Computed values

- a shorted capacitor of tetragonal (P4mm) PbZr0.5Ti0.5O3 (001) between TiN(001) electrodes, 16 cation planes thick, ending in (Zr,Ti)O2 below and PbO above, ordered alloy, rock-salt TiN strained to fit the film, abrupt single-domain model, polarized away from the top interface: r2SCAN+rVV10 (remark: not checked against measurements; the electrode is strained by up to 5.5%; carriers spilled into the film in r2SCAN+rVV10, so barriers and fields reflect a pinned band edge, not the interface) out-of-plane polarization in the film's middle as a share of the bulk's 96 %
- perovskite (SrTiO3)_8 containing 1 Sr-site Ca and 1 Ti-site Hf, monodomain at 0 K and constant strain, one unstressed quasi-random configuration, SG P1, pseudocubic lattice parameters a ≤ b ≤ c: r2SCAN+rVV10 with PBEsol's Born charges and ε∞ (remark: this method missed its lab check; the perovskite cell's tilts and polarity may come from its cation order; seems to include a switch that may be irreversible; the cell is polar, so this may be a frozen ferroelectric's response; omits the quantum motion that keeps real SrTiO3 non-polar) permittivity between fields of ±1 MV/cm (along b) 192, polarization induced by 1 MV/cm (along b, in the stiffer sense) 8.34 μC/cm², energy density stored at 1 MV/cm (along b, in the stiffer sense) 3.57 J/cm³, polarization induced by 1 MV/cm (along b, in the softer sense) 25.55 μC/cm², energy density stored at 1 MV/cm (along b, in the softer sense) 6.18 J/cm³
- SiCl2SiCl3 on the Si/Ti-terminated (0001) surface of Ti5Si3: rev-vdW-DF2 (remark: this method missed its lab check; the program warned about an electronic state; some starts fell apart, so it may be short-lived) formation energy (against HCl(g), SiH4(g) and H2(g)) -6.79 eV
- clean (110) surface of molybdenum, band of the antisymmetric Mo-O stretch of O bonded to C and three Mo (one mode per cell) at the reacting site before the step OMe* → O* + CH3* (earlier: OMe is adsorbed alone), cell covering 1.1 square nanometres: r2SCAN+rVV10 (remark: not checked against measurements) infrared intensity (per cell, field normal to the surface) 0.0 km/mol
- amorphous indium gallium zinc oxide with an atomic ratio of In:Ga:Zn = 5:1:6, Zn atom (bonded to 4 O; 3.99 Å from the defect) at interstitial H (charge +1; as a hydroxyl; nearest metals Ga at 2.6 Å, In at 2.7 Å, In at 2.8 Å, In at 2.9 Å and Zn at 3.3 Å): r²SCAN (remark: such values missed their lab check; a learned potential made the glass) quadrupole coupling C_Q of ⁶⁷Zn 27.6 MHz, field-gradient asymmetry η 0.40
- Cu_In-H complex near the a-HfO2/a-In2O3 interface, d_int = 3.2 Å (in a-In2O3, from interface #1): TASK (remark: one site in one model; one charge is only metastable; the glass itself may hold the carrier; includes a wider rearrangement of the stack; its depth differs with its charge; not checked against measurements) transition level above valence band of amorphous In2O3 (+2/+1) -0.34 eV
- pristine bixbyite-type Y2O3(111), O atom (in C2H5O; bonded to C, and to 2 Y of the surface) of reacted EtOH (split into C2H5O (on Y) and H (on O)), coverage = 0.52/nm2: r2SCAN ΔSCF on r2SCAN+rVV10 geometries (remark: its lab check passed, but had no case like this; other products may be lower) core-level O 1s binding energy (from the vacuum level of the adsorbate-free surface, calibrated to one measured line) 535.45 eV, core-level O 1s binding-energy shift (relative to the substrate's own line) 1.65 eV, initial-state part of the O 1s shift (relative to the substrate's own line) 0.72 eV, final-state (screening) part of the O 1s shift (relative to the substrate's own line) 0.93 eV
- protolytic elimination of HF from RuClF4 + HCl to form RuCl2F3 in the gas phase: transition-state theory with Eckart tunneling on ωB97M-V//ωB97X-D3(BJ) (remark: this method missed its lab check on rates; overstated, as the saddle lies below the reactants) log10 of the reaction probability per collision (100 °C, high-pressure limit) -0.4, log10 of the reaction probability per collision (200 °C, high-pressure limit) -1.1, log10 of the reaction probability per collision (300 °C, high-pressure limit) -1.6, log10 of the reaction probability per collision (400 °C, high-pressure limit) -1.9